Calculations on a Zn atom (bonded to 5 O; 3.90 Å from the defect) at interstitial H (charge -1; as a hydroxyl; nearest metals Zn at 2.2 Å, Ga at 2.4 Å, Ga at 2.6 Å, In at 2.7 Å and Ga at 3.1 Å) in InGaZnO4 with an amorphous structure with r2SCAN meta-GGA (remark: not checked against measurements; a learned potential made the glass; the structure isn't a minimum in HSE06; metals trap two of the electrons, and in HSE06 such forms are almost never as stable as charge +1; includes a lasting rearrangement of the glass; without the cell's charged background, about 0.2 eV higher per unit of positive charge; with the core hole its sign may differ) yield an initial-state chemical shift of the Zn 1s binding energy from its mean in the defect-free film of -0.51 eV and an initial-state chemical shift of the Zn 1s XPS binding energy from the same atom's defect-free value of -0.23 eV. Calculations on the reaction HexSH → C6H13S* + H* (by S-H scission; HexSH = hexanethiol) on pristine Cu(111) (lateral cell area: 0.88 nm²) with rev-vdW-DF2//r2SCAN+rVV10 (remark: r2SCAN+rVV10 missed its lab check on barriers) yield a transition-state energy relative to the separated reactants of -0.62 eV.